r²SCAN gives a Si dangling bond (backed by two O and one Si) with added S near the interface of SiO2 on Si0.75Ge0.25(110) strained to Si (1.4 Å into the amorphous SiO2 from interface 1) (remark: one site in one model; one charge is only metastable; a lower structure may be missing; the passivant also bonds to other atoms; the same calculation in HSE06 missed its lab check) a transition level above valence band of Si0.75Ge0.25 (+1/0) of -0.19 eV, a transition level above valence band of Si0.75Ge0.25 (+1/-1) of -0.38 eV and a transition level above valence band of Si0.75Ge0.25 (0/-1) of -0.56 eV.
r²SCAN gives Ti-on-Si substitution near the interface of HfO₂/SiO₂ on Si₀.₇₅Ge₀.₂₅(001) coherently strained to Si (3.2 Å beneath interface 1 in Si₀.₇₅Ge₀.₂₅, upper (001) Si₀.₇₅Ge₀.₂₅–SiO₂ interface) (remark: one site in one model) a transition level above valence band of Si0.75Ge0.25 (0/-1) of 0.41 eV.
HSE06 gives B on Si's site with added H near the interface of pseudomorphic Si0.75Ge0.25 on Si(001) (0.7 Å into the Si from interface 1) (remark: one site in one model; one charge is only metastable; the passivant doesn't stay bonded at the defect; this method missed its lab check) a transition level above valence band of Si0.75Ge0.25 (0/-1) of 1.67 eV and a transition level above valence band of Si0.75Ge0.25 (0/-2) of 1.06 eV.